Calculated properties

1. CsAl(SeO4)2 (P-3): DFT-r2SCAN shear modulus 25 GPa, Young's modulus 59 GPa